Task: estimate the r2SCAN+rVV10 result for the previously adsorbate-free (101̄0) face of GaN loaded with 3.0 HCl per square nanometer (0.99 nm² cell).
Answer: ⟨q_Bader⟩ before modification, surface N sites taking up 1 added H -1.59 e, Q_Bader (mean, after modification) of surface N bonded to 1 added H -1.50 e, starting mean length of the surviving N–Ga back bonds at surface N to which 1 added H will be bonded 1.858 Å and mean bond distance from surface N carrying 1 added H to its back-bonded Ga neighbours, intact bonds, after modification 1.938 Å

Task: estimate the optB88-vdW//rev-vdW-DF2 result for SiCl₂I₂ adsorbed at the Si-terminated (011) face of MnP-structured RhSi, with axes b < a < c (remark: the same calculation in rev-vdW-DF2 missed its lab check on binding energies).
Answer: harmonic ΔG_ads at 200 °C, 10 Pa 0.36 eV, harmonic ΔG_ads at 300 °C, 10 Pa 0.61 eV and harmonic ΔG_ads at 400 °C, 10 Pa 0.87 eV

Task: estimate the r2SCAN result for an O atom (neighbours Zn at 1.92 Å (which has 4 O), Zn at 2.11 Å (5 O), In at 2.12 Å (6 O), In at 2.16 Å (6 O)) in low-density amorphous InGaZnO₄ (5.24 g/cm³) (defect-free, quenched sample 2) (remark: not checked against measurements; a learned potential made the glass).
Answer: initial-state O 1s binding energy relative to the average for oxygen in the defect-free film -0.30 eV

Task: estimate the r2SCAN result for an In atom (bonded to 5 O; to 6 O without the defect; 2.49 Å from the defect) at an O vacancy holding one H (charge -1; as H on metal; the missing O was bonded to 1 In, 1 Ga and 2 Zn; nearest metals Ga at 1.7 Å, Zn at 2.1 Å, In at 2.5 Å, Zn at 2.9 Å and Zn at 3.5 Å) in amorphous phase of In-Ga-Zn-O with 4:2:3 cation stoichiometry (remark: not checked against measurements; a learned potential made the glass; it may ionize in a larger cell; metals trap two of the electrons, and in HSE06 such forms are almost never as stable as charge +1; without the cell's charged background, about 0.2 eV higher per unit of positive charge; with the core hole its sign may differ).
Answer: initial-state In 1s binding energy relative to the average for indium in the defect-free film 0.11 eV and defect-induced initial-state shift in the In 1s binding energy of the same atom 0.19 eV